With PBEsol+DMFT, we obtain for A15 IrV<sub>3</sub> ([001] axis strained uniaxially by +3%) a largest lasting moment of a d shell in the paramagnet of 0.172 μB, a largest instantaneous moment of a d shell of 1.867 μB and a mass enhancement of the quasiparticles of 1.239.
With PBEsol+DMFT, we obtain for Al<sub>2</sub>Fe<sub>3</sub>Si [P-3m1] a largest lasting moment of a d shell in the paramagnet of 0.330 μB, a largest instantaneous moment of a d shell of 1.636 μB and a mass enhancement of the quasiparticles of 1.456.
Calculations on RhZn<sub>7</sub> [Fm-3m] with PBEsol+DMFT yield a largest lasting moment of a d shell in the paramagnet of 0.037 μB, a largest instantaneous moment of a d shell of 0.998 μB and a mass enhancement of the quasiparticles of 1.027.
With PBEsol+DMFT, we obtain for ordered TiPtS<sub>1.5</sub>Se<sub>2.5</sub> [Pm] (uniaxially strained by +2.25% along [001], zero transverse strain) a largest lasting moment of a d shell in the paramagnet of 0.063 μB and a largest instantaneous moment of a d shell of 1.453 μB.
Calculations on TaNb<sub>2</sub>TiC<sub>4</sub> [Pmm2] with PBEsol+DMFT yield a largest lasting moment of a d shell in the paramagnet of 0.082 μB, a largest instantaneous moment of a d shell of 1.653 μB and a mass enhancement of the quasiparticles of 1.046.
With PBEsol+DMFT, we obtain for ordered YNi<sub>2</sub>GeSb<sub>0.5</sub>As<sub>0.5</sub> [Amm2] a largest lasting moment of a d shell in the paramagnet of 0.041 μB, a largest instantaneous moment of a d shell of 0.956 μB and a mass enhancement of the quasiparticles of 1.158.
With PBEsol+DMFT, we obtain for TiGaSi [Cmcm] a largest lasting moment of a d shell in the paramagnet of 0.124 μB, a largest instantaneous moment of a d shell of 1.637 μB and a mass enhancement of the quasiparticles of 1.125.
Calculations on Ni<sub>2</sub>LaMgAs<sub>2</sub> [P-3m1] with PBEsol+DMFT yield a largest lasting moment of a d shell in the paramagnet of 0.076 μB, a largest instantaneous moment of a d shell of 0.940 μB and a mass enhancement of the quasiparticles of 1.253.
With PBEsol+DMFT, we obtain for InNi<sub>2</sub>Mg [P4/mmm] a largest lasting moment of a d shell in the paramagnet of 0.071 μB, a largest instantaneous moment of a d shell of 0.908 μB and a mass enhancement of the quasiparticles of 1.293.
Calculations on TiTaMg2 [P4/mmm] with PBEsol+DMFT yield a largest lasting moment of a d shell in the paramagnet of 0.798 μB, a largest instantaneous moment of a d shell of 1.901 μB and a mass enhancement of the quasiparticles of 1.496.
With PBEsol+DMFT, we obtain for CoNi2Si3P6 [C2] a largest lasting moment of a d shell in the paramagnet of 0.352 μB, a largest instantaneous moment of a d shell of 1.432 μB and a mass enhancement of the quasiparticles of 1.352.
Calculations on HfVO4 [I41md] with PBEsol+DMFT yield a largest lasting moment of a d shell in the paramagnet of 0.915 μB, a largest instantaneous moment of a d shell of 1.547 μB and a mass enhancement of the quasiparticles of 3.241.
With PBEsol+DMFT, we obtain for potassium niobate [R-3] a largest lasting moment of a d shell in the paramagnet of 0.033 μB and a largest instantaneous moment of a d shell of 1.360 μB.
Calculations on GaV<sub>2</sub>C [R-3m] with PBEsol+DMFT yield a largest lasting moment of a d shell in the paramagnet of 0.160 μB, a largest instantaneous moment of a d shell of 1.800 μB and a mass enhancement of the quasiparticles of 1.226.
Calculations on IrTiAs [P-62m] with PBEsol+DMFT yield a largest lasting moment of a d shell in the paramagnet of 0.196 μB, a largest instantaneous moment of a d shell of 1.625 μB and a mass enhancement of the quasiparticles of 1.148.
With PBEsol+DMFT, we obtain for CrW<sub>3</sub> [Fm-3m] a largest lasting moment of a d shell in the paramagnet of 0.169 μB, a largest instantaneous moment of a d shell of 1.900 μB and a mass enhancement of the quasiparticles of 1.116.
With PBEsol+DMFT, we obtain for Hf3TiC2Si2 [P3m1] a largest lasting moment of a d shell in the paramagnet of 0.076 μB, a largest instantaneous moment of a d shell of 1.552 μB and a mass enhancement of the quasiparticles of 1.031.
Calculations on GaCo<sub>3</sub>Mg<sub>2</sub> [R-3m] (biaxial ε<sub>∥</sub> = +2%, (0001) plane) with PBEsol+DMFT yield a largest lasting moment of a d shell in the paramagnet of 0.751 μB, a largest instantaneous moment of a d shell of 1.521 μB and a mass enhancement of the quasiparticles of 2.466.
With PBEsol+DMFT, we obtain for cuprous chromite [Cmcm] (pressurized to 3 GPa) a largest lasting moment of a d shell in the paramagnet of 2.877 μB and a largest instantaneous moment of a d shell of 3.031 μB.
Calculations on Co<sub>3</sub>FeB<sub>2</sub> [Fmm2] with PBEsol+DMFT yield a largest lasting moment of a d shell in the paramagnet of 1.466 μB, a largest instantaneous moment of a d shell of 2.160 μB and a mass enhancement of the quasiparticles of 2.244.
With PBEsol+DMFT, we obtain for NbHf<sub>3</sub>CN<sub>3</sub> [Pmmm] a largest lasting moment of a d shell in the paramagnet of 0.159 μB, a largest instantaneous moment of a d shell of 1.620 μB and a mass enhancement of the quasiparticles of 1.083.
Calculations on PdNi<sub>3</sub>Fe<sub>2</sub> [P4/mmm] with PBEsol+DMFT yield a largest lasting moment of a d shell in the paramagnet of 2.309 μB and a largest instantaneous moment of a d shell of 2.632 μB.
Calculations on ordered MnAlSi<sub>0.75</sub>Ge<sub>0.25</sub> [I4mm] with PBEsol+DMFT yield a largest lasting moment of a d shell in the paramagnet of 1.832 μB and a largest instantaneous moment of a d shell of 2.505 μB.
Calculations on YPtPdIn [F-43m] with PBEsol+DMFT yield a largest lasting moment of a d shell in the paramagnet of 0.007 μB, a largest instantaneous moment of a d shell of 0.698 μB and a mass enhancement of the quasiparticles of 1.005.